With PBE+D3, we obtain for CdCuSb (F-43m) a density of states within about 0.2 eV of the Fermi energy of 0.311 states/eV per atom and a ⟨vF⟩ of 8.600 10⁵ m/s.
Calculations on alpha-MnS with PBEsol (remark: not the ground state) yield a density of states within about 0.2 eV of the Fermi energy of 0.541 states/eV per atom, a ⟨vF⟩ of 5.547 10⁵ m/s, a degree of spin polarisation around EF of -8.64 % and a largest single-site spin moment (m_max) of 4.080 Bohr magnetons. Experimentally, it has an ordered moment of 5 μB (α, for Mn, 4.2 K).
With vdW-DF-C09, we obtain for SbNbBi2Cl2 (P3m1) a density of states within about 0.2 eV of the Fermi energy of 0.559 states/eV per atom.
Calculations on ordered CdS0.8Se0.2 (I4/mmm) with revTPSS (remark: doubtful) yield a density of states within about 0.2 eV of the Fermi energy of 0.028 states/eV per atom.
With rev-vdW-DF2, we obtain for ordered Nb0.25Ta0.75Si (Pmm2) a density of states within about 0.2 eV of the Fermi energy of 0.342 states/eV per atom.
With PW91, we obtain for Sr2HfNbO6 (I4/m) a density of states within about 0.2 eV of the Fermi energy of 0.256 states/eV per atom.
Calculations on VMnN (I41md) (uniaxial [100] strain of +3%) with PBE (remark: doubtful) yield a density of states within about 0.2 eV of the Fermi energy of 0.543 states/eV per atom, a degree of spin polarisation around EF of -25.66 %, a largest single-site spin moment (m_max) of 1.802 Bohr magnetons, a strain energy Es of 7.775 meV atom⁻¹ and a uniaxial stress (+ tensile, − compressive) of 8.088 GPa.
Calculations on YRu2RhSi2 (Cmmm) ([100], [001] shear strain component = +3.38%) with PBEsol yield a density of states within about 0.2 eV of the Fermi energy of 0.660 states/eV per atom, a strain energy Es of 6.588 meV atom⁻¹ and a shear stress of 3.961 GPa.